DFT results

| Formula | Symmetry | Functional | Result | measured |
|---|---|---|---|---|
| ordered In0.75Ga0.25Te0.25Se0.5S0.25 | Cm, no. 8 | r2SCAN+D3(BJ) | density ρ 5.173 g/cc; average distance from each atom to its closest neighbor 2.569 Å; cell length a 17.33 Å; lattice constant b 3.979 Å; unit cell dimension c 6.901 Å; lattice parameter β (conventional cell) 99.08 deg | - |
| strontium ruthenium mercury oxide Sr2RuHgO6 | C2/m, no. 12 | DFT (r2SCAN) | density ρ 6.847 g/cc; average distance from each atom to its closest neighbor 2.064 Å; cell length a 9.992 Å; lattice constant b 5.634 Å; unit cell dimension c 5.801 Å; lattice parameter β (conventional cell) 121.7 deg | - |
| Hf2CN | Pmma, no. 51 | DFT (r2SCAN) | density ρ 13.21 g/cc; average distance from each atom to its closest neighbor 2.288 Å; cell length a 5.415 Å; lattice constant b 3.209 Å; unit cell dimension c 5.543 Å; average nearest-neighbor distance at the 6-coordinate Hf site 2.293 Å | - |
| cesium molybdenum bromide Cs2MoBr6 | Fm-3m, no. 225 | DFT (r2SCAN) | density ρ 4.423 g/cc; average distance from each atom to its closest neighbor 2.838 Å; cell length a 10.81 Å; average nearest-neighbor distance at the 6-coordinate Mo site 2.557 Å | a = 10.7 Å (cubic) |
| ordered AlAs0.25P0.75 | P3m1, no. 156 | DFT (PBEsol) | density ρ 2.719 g/cc; average distance from each atom to its closest neighbor 2.383 Å; cell length a 3.898 Å; unit cell dimension c 12.80 Å; average nearest-neighbor distance at the 4-coordinate P site 2.379 Å | - |
| ordered MgS0.25Se0.5Te0.25 | R3m, no. 160 | DFT (r2SCAN) | density ρ 3.182 g/cc; average distance from each atom to its closest neighbor 2.558 Å; cell length a 4.239 Å; unit cell dimension c 41.73 Å; average nearest-neighbor distance at the 4-coordinate Mg site 2.604 Å | - |
| SnSeS | I212121 | DFT (r2SCAN) | density ρ 4.128 g/cc; average distance from each atom to its closest neighbor 2.460 Å; cell length a 5.937 Å; lattice constant b 6.119 Å; unit cell dimension c 10.18 Å; mean bond length at the Se site for 2-fold coordination 2.538 Å | - |
| ZnGa2STeSe2 | P1, no. 1 | DFT (r2SCAN) | density ρ 4.949 g/cc; average distance from each atom to its closest neighbor 2.392 Å; cell length a 5.612 Å; lattice constant b 5.638 Å; unit cell dimension c 6.709 Å; mean bond length at the Se site for 3-fold coordination 2.445 Å | - |